Al₅O₆(NO₂)(OH)₂ [P1̄, No. 2], element: N by the Bethe-Salpeter equation for an X-ray absorption spectrum (on r²SCAN's bands) -> X-ray absorption cross section at the first maximum of the nitrogen K edge from the Bethe–Salpeter equation 7.39 Mb